| crystal | symmetry | case | functional | remark | result |
|---|---|---|---|---|---|
| 2H-MoS2 | No. 194 | defect pair of C incorporated on the S sublattice and W incorporated on the Mo sublattice, 2H polytype, at the measured lattice, charge 0, Cs symmetry, local vibrational mode: the 3rd highest of 3 | DFT (r2SCAN) | - | harmonic isotopic shift Δν relative to ¹²C on ¹³C labeling of the defect's C atom -20.7 1/cm |
| ZnTe | F-43m | interstitial H, charge +1, C3v symmetry, local vibrational mode: the highest of 2, mainly a stretch of Te-H | DFT (r2SCAN) | - | change in harmonic wavenumber upon deuteration at the defect's H site -563.0 1/cm; ν(H)/ν(D) (harmonic, H → D at the defect) 1.409 |
| ordered Hf0.5Zr0.5O2 | No. 7 | defect pair of Si incorporated on the Hf sublattice and a vacancy on the Hf sublattice, polar orthorhombic phase, Hf and Zr in alternate (001) planes, charge -4, C1 symmetry, local vibrational mode: the 3rd highest of 3, mainly a stretch of O-Si | DFT (r2SCAN) | its lab check passed, but had no case like this; may lie within the host's longitudinal optical band | Δω_harm (²⁸Si→³⁰Si at defect Si) -3.6 1/cm; ¹⁶O → ¹⁸O isotope shift of the harmonic frequency for an O atom 1.66 Å from the defect Si atom -24.1 1/cm |
| hexagonal La2O3 | No. 164 | defect pair of Al incorporated on the La sublattice and N incorporated on the O sublattice, charge +2, at a 4-fold site of O, C1 symmetry, local vibrational mode: the 5th highest of 5, shared by the defect's Al and N | DFT (r2SCAN) | its lab check passed, but had no case like this | harmonic ¹⁴N → ¹⁵N isotope shift for the defect N atom -11.1 1/cm; ¹⁶O → ¹⁸O isotope shift of the harmonic frequency for an O atom 1.78 Å from the defect Al atom -4.2 1/cm |
| GaAs | - | defect pair of Mg incorporated on the Ga sublattice and S incorporated on the As sublattice, charge 0, C3v symmetry, local vibrational mode: the highest of 2, shared by the defect's Mg and S | DFT (r2SCAN) | - | harmonic isotope shift for ³²S → ³⁴S at the S atom of the defect -3.4 1/cm; harmonic wavenumber shift Δν̃ of the ²⁶Mg-labelled defect relative to the ²⁴Mg defect -7.1 1/cm |
| InP | - | defect pair of C incorporated on the P sublattice and C incorporated on the P sublattice, charge +2, Cs symmetry, local vibrational mode: the 5th highest of 5, in a phonon gap | DFT (r2SCAN) | its lab check passed, but had no case like this | change in harmonic wavenumber when both of the defect's carbon-12 atoms are replaced by carbon-13 -3.8 1/cm |
| cubic Y2O3 | - | defect pair of Al incorporated on the Y sublattice and a vacancy on the O sublattice, charge +1, C1 symmetry, local vibrational mode: the only one, mainly a stretch of O-Al | DFT (r2SCAN) | its lab check passed, but had no case like this; may lie within the host's longitudinal optical band | ¹⁶O → ¹⁸O isotope shift of the harmonic frequency for an O atom 1.83 Å from the defect Al atom -7.6 1/cm |
| CuAu-I ordered InGaAs2 | P-4m2 | C on As's site next to Sn on In's site, In and Ga in alternate (001) planes (the real alloy is mostly random), charge 0, Cs symmetry, local vibrational mode: the 3rd highest of 3, mainly a stretch of In-C | DFT (r2SCAN) | - | harmonic isotopic shift Δν relative to ¹²C on ¹³C labeling of the defect's C atom -18.9 1/cm |
| cubic diamond (C) | - | defect pair of interstitial C and interstitial C, charge 0, C1 symmetry, local vibrational mode: the 5th highest of 5 found about its light atoms, mostly of atoms other than the defect's C and C | DFT (r2SCAN) | the defect has a further local mode, which wasn't calculated | change in harmonic wavenumber when both of the defect's carbon-12 atoms are replaced by carbon-13 -5.1 1/cm |
| ZnO | - | defect pair of Mg incorporated on the Zn sublattice and interstitial Li, charge +1, Cs symmetry, local vibrational mode: the 4th highest of 5, in a phonon gap | DFT (r2SCAN) | its lab check passed, but had no case like this | harmonic wavenumber shift Δν̃ of the ²⁶Mg-labelled defect relative to the ²⁴Mg defect -4.8 1/cm |
| GaP | - | defect pair of N incorporated on the P sublattice and O incorporated on the P sublattice, charge -1, C1 symmetry, local vibrational mode: the 4th highest of 5 | DFT (r2SCAN) | the cell may be too small | change in harmonic vibrational frequency upon ¹⁸O labeling of the ¹⁶O atom of the defect -0.8 1/cm; harmonic ¹⁴N → ¹⁵N isotope shift for the defect N atom -12.1 1/cm |
| rhombohedral perovskite LaAlO3 | - | defect pair of Hf incorporated on the Al sublattice and N incorporated on the O sublattice, charge +2, C1 symmetry, local vibrational mode: the only one found about its light atoms | DFT (r2SCAN) | its lab check passed, but had no case like this | harmonic ¹⁴N → ¹⁵N isotope shift for the defect N atom -14.8 1/cm |
| AlN | - | defect pair of C incorporated on the N sublattice and Li incorporated on the Al sublattice, charge -2, C3v symmetry, local vibrational mode: the only one, mostly of atoms other than the defect's C and Li, in a phonon gap | DFT (r2SCAN) | its lab check passed, but had no case like this | harmonic isotopic shift Δν relative to ¹²C on ¹³C labeling of the defect's C atom -0.6 1/cm |
| HfO2 | No. 29 | defect pair of Y incorporated on the Hf sublattice and interstitial H, charge -2, C1 symmetry, local vibrational mode: the 3rd highest of 3 | DFT (r2SCAN) | - | change in harmonic wavenumber upon deuteration at the defect's H site -290.8 1/cm; ν(H)/ν(D) (harmonic, H → D at the defect) 1.344 |
| ZnSe | - | defect pair of Li incorporated on the Zn sublattice and N incorporated on the Se sublattice, charge -1, C3v symmetry, local vibrational mode: the 2nd highest of 3, shared by the defect's N and Li, 2-fold degenerate | DFT (r2SCAN) | the cell may be too small | harmonic ¹⁴N → ¹⁵N isotope shift for the defect N atom -4.4 1/cm; isotope shift Δω of the harmonic mode frequency for the ⁶Li defect relative to the ⁷Li defect 13.0 1/cm |
| romarchite (SnO) | - | defect pair of interstitial H and interstitial H, charge +2, C1 symmetry, local vibrational mode: the 4th highest of 6, a bend or wag of H across its bond to O | DFT (r2SCAN) | the structure may be metastable in r2SCAN | harmonic isotopic wavenumber shift for H → D substitution at both H sites of the defect -278.7 1/cm; harmonic H/D frequency ratio with both H atoms of the defect replaced by D 1.380; ¹⁶O → ¹⁸O isotope shift of the harmonic frequency for an O atom 0.98 Å from the defect H atom -1.9 1/cm |